1. an O vacancy with added H near the interface of amorphous ZrO2 on amorphous Al2O3, 0.6 Å into the amorphous ZrO2 from interface 1: HISS (remark: one site in one model; the glass itself may hold the carrier; the same calculation in HSE06 missed its lab check) trap energy E_T − E_V for the 0/-1 transition, with respect to the a-ZrO₂ valence band 5.43 eV